DFT results

| crystal | space group | system | theory | remark | result |
|---|---|---|---|---|---|
| trigonal Ag2 Cr2 Se6 Ti1 | P-31m, No. 162 | (10-10) surface, thickness t = 10.8 Å | HSE06 | - | largest local magnetic moment (spin contribution) 3.093 μ_B |
| orthorhombic Hf1 O4 Sn1 | Cmmm, No. 65 | Al_Sn, 1 out of 8 | r2SCAN | - | lattice parameter a 6.755 Å; cell length b 6.803 Å; unit-cell parameter c 3.183 Å; average bond length at the dopant site (6 nearest neighbors) 1.965 Å; volume change per atom -1.340 % |
| monoclinic Al1 As3 B1 Ga1 | Pm, No. 6 | Se_As (site 6 of 6), 1 out of 24 | r2SCAN | doubtful: this method may have relaxed the cell to another structure than the given one | substitution energy 0.95 eV |
| orthorhombic Al2 Ga1 La1 Pd1 | Imm2, No. 44 | - | PBEsol | - | bulk modulus K 92 GPa |